DFT results

[r²SCAN+rVV10] Cs2TeSe2 (Imm2): cell volume per atom = 37.0 A^3/atom